The O–W complex (O$_{i}$–W$_{Hf}$) in monoclinic hafnia was studied in r2SCAN (remark: W_Hf–O_i(-2) is lower with its parts further apart), where its E(1-/2-) - E$_{VBM}$ equals 3.72 eV.
Within r2SCAN with HSE06 band edges, B on C's site in 15R-SiC (R3m) (site 3a at 0 0 0.05, in the growth that favours it most) (remark: further charges may be stable) is found to have a formation energy in the 0 charge state with the Fermi level at the valence band maximum of 1.97 eV and a formation energy in the -1 charge state with the Fermi level at the valence band maximum of 2.89 eV.
The vacancy–F complex (V$_{O}$–F$_{O}$) in monoclinic gallium(III) oxide was studied in HSE06, where its metastable E(3+/2+) - E$_{VBM}$ equals 2.87 eV, its metastable E$_{CBM}$ - E(3+/2+) equals 1.31 eV, its metastable E(2+/1+) - E$_{VBM}$ equals 1.61 eV and its metastable E$_{CBM}$ - E(2+/1+) equals 2.58 eV.
LaTl$_{4}$F$_{7}$ (C2/m, No. 12) was studied in HSE06, where its computed band gap energy E$_{g}$ of the free-standing monolayer equals 4.68 eV.
MoP$_{2}$O$_{8}$ (P2$_{1}$2$_{1}$2, No. 18) was studied in r2SCAN+rVV10, where its energy per unit area required to peel a layer from the bulk equals 19.8 meV/Å^2, its E$_{exf}$ equals 32 meV per atom, its ionization potential (IP) of the isolated layer equals 9.04 eV and its electron affinity (EA) of a single layer equals 5.04 eV.
The (102) surface of B2S3 (P21/c) (ending in B2S3 over B2S3, from the bulk band edges) was studied in HSE06, where its EA equals 3.97 eV.
A random substitutional alloy of As$_{2}$S$_{0.312}$Se$_{2.688}$ (P2$_{1}$/c, No. 14) was studied in HSE06, where its computed energy gap including spin-orbit interaction equals 2.04 eV, its computed smallest direct gap equals 2.37 eV and its computed bowing parameter b of the energy gap equals 0.35 eV.
Cu$_{3}$Sr$_{2}$O$_{5}$ (Cmmm, No. 65) was studied in r2SCAN, where its E above hull equals 7 meV per atom, its cohesive energy (E$_{coh}$) equals 4.65 eV atom⁻¹ and its theoretical density equals 5.63 g cm⁻³.
Within HSE06, the Se vacancy (V$_{Se}$) in As$_{2}$SeS$_{2}$ (P2$_{1}$/c, No. 14) (remark: further charges may be stable) is found to have an E(2+/0) - E$_{VBM}$ of 0.77 eV, an E$_{CBM}$ - E(2+/0) of 1.02 eV, an E(0/1-) - E$_{VBM}$ of 1.44 eV and an E$_{CBM}$ - E(0/1-) of 0.35 eV.
Within r2SCAN with HSE06 band edges, the Be vacancy (V$_{Be}$) in AlBeLa$_{3}$S$_{7}$ (P6$_{3}$, No. 173) (optimal growth conditions for forming the defect) (remark: further charges may be stable) is found to have a formation energy in the +4 charge state with the Fermi level at the valence band maximum of -0.65 eV, a formation energy in the +3 charge state with the Fermi level at the valence band maximum of 0.28 eV, a formation energy in the +2 charge state with the Fermi level at the valence band maximum of 0.43 eV, a formation energy in the +1 charge state with the Fermi level at the valence band maximum of 1.55 eV, a formation energy in the 0 charge state with the Fermi level at the valence band maximum of 2.12 eV and a formation energy in the -2 charge state with the Fermi level at the valence band maximum of 4.44 eV.
Within DD-RSH-CAM, interstitial O in Dy(IO3)3 (P21/c) (remark: 4f levels left out) is found to have an E(1-/2-) - E$_{VBM}$ of 3.78 eV and an E$_{CBM}$ - E(1-/2-) of 2.54 eV.
A random substitutional alloy of Ge$_{x}$Fe$_{1-x}$Se$_{2}$ (x = 0.875) (I$\bar{4}$2d, No. 122) was studied in r2SCAN+rVV10, where its mean magnitude of m$_{s}$(Fe) inside atomic spheres equals 3.10 μB.